## Fe$_{2}$PdPtTe$_{8}$ (C2/m)
PBEsol+SOC results
average DOS within approximately ±0.4 eV of the Fermi level: 0.710 states/eV per atom
maximum atom-resolved spin moment: 0.830 μB
maximum absolute site-resolved orbital moment m$_{orb}$: 0.082 μB

## Co$_{10}$NiPtAl$_{4}$ (Imm2), uniaxial strain ε = -1.5% along [100]
DFT-r2SCAN results
remark: doubtful: the cells may be in different spin or electronic states, so their differences needn't come from the stated change
average DOS within approximately ±0.4 eV of the Fermi level: 0.919 states/eV per atom
spin polarization around the Fermi energy: -67.68 %
maximum atom-resolved spin moment: 1.625 μB

## Pd$_{2}$AuCuSn$_{4}$ (P$\bar{3}$m1)
DFT-HSE06 results
average DOS within approximately ±0.4 eV of the Fermi level: 0.270 states/eV per atom

## Fe$_{10}$SnGe (C2/m)
DFT-PBEsol results
average DOS within approximately ±0.4 eV of the Fermi level: 0.864 states/eV per atom
spin polarization around the Fermi energy: 6.36 %
maximum atom-resolved spin moment: 2.368 μB

## TaWCo9Cu (R3m)
MS0 results
average DOS within approximately ±0.4 eV of the Fermi level: 0.578 states/eV per atom
spin polarization around the Fermi energy: -41.48 %
maximum atom-resolved spin moment: 1.628 μB

## Ru$_{4}$FeAl$_{3}$ (P4/mmm)
DFT-PBEsol results
average DOS within approximately ±0.4 eV of the Fermi level: 0.654 states/eV per atom
maximum atom-resolved spin moment: 2.442 μB

## Au$_{9}$ZnGa$_{2}$ (P4/mmm)
mTASK results
average DOS within approximately ±0.4 eV of the Fermi level: 0.317 states/eV per atom

## Ti$_{3}$MnPt$_{12}$ (Im$\bar{3}$m)
DFT-r2SCAN results
average DOS within approximately ±0.4 eV of the Fermi level: 0.465 states/eV per atom
spin polarization around the Fermi energy: 6.21 %
polycrystalline shear modulus in the Voigt-Reuss-Hill approximation: 110.6 GPa
Young's modulus E in the Hill approximation: 289.2 GPa
C$_{11}$: 354.6 GPa
C$_{12}$: 197.8 GPa

## Cu4Ge2Se3S3 (Pm)
OFR2 results
average DOS within approximately ±0.4 eV of the Fermi level: 0.627 states/eV per atom

## Y$_{2}$Pt$_{4}$PbGa (P$\bar{3}$m1)
BEEF-vdW results
average DOS within approximately ±0.4 eV of the Fermi level: 0.482 states/eV per atom

## RhNiSi$_{3}$Ge (Pm)
DFT-HSE06 results
remark: doubtful: the average over energy may be far from the value at the Fermi level itself, and can even change the other way
average DOS within approximately ±0.4 eV of the Fermi level: 0.171 states/eV per atom

## Zr$_{6}$SiGe$_{5}$ (C2)
DFT-r2SCAN results
average DOS within approximately ±0.4 eV of the Fermi level: 0.348 states/eV per atom

## Mo$_{2}$Re$_{2}$SSe$_{7}$ (Cm), uniaxially strained by +1.6% along [001], zero transverse strain
r2SCAN+D3(BJ) results
average DOS within approximately ±0.4 eV of the Fermi level: 0.182 states/eV per atom
strain energy per atom: 2.425 meV/atom
axial stress under uniaxial loading (tensile positive): 2.469 GPa

## Fe2CoPd9 (P4/mmm), +4.5% shear strain between [001] and [100]
DFT-PBEsol results
average DOS within approximately ±0.4 eV of the Fermi level: 1.138 states/eV per atom
spin polarization around the Fermi energy: -53.15 %
maximum atom-resolved spin moment: 3.229 μB
strain energy per atom: 9.623 meV/atom
τ$_{shear}$: 4.949 GPa

## La8Sb3As2S3 (C2/m)
DFT-r2SCAN results
average DOS within approximately ±0.4 eV of the Fermi level: 0.373 states/eV per atom

## NbW$_{4}$Si$_{3}$C$_{8}$ (P3m1)
BLYP results
average DOS within approximately ±0.4 eV of the Fermi level: 0.482 states/eV per atom